{"compound": "WS2", "space_group": "P63/mmc", "system": "-3% biaxial strain in the (0001) plane", "method": "GW (G₀W₀@PBE)", "calculated electronic band gap [eV]": 1.30, "experimental value": "unstrained WS2 (2H, P63/mmc): band gap = 1.4 eV (bulk, indirect)"}